HSE06@PBE predicts that a 2D sheet of SnAsSe3 (R-3) (1 layer) has a theoretical smallest direct gap of 1.241 eV.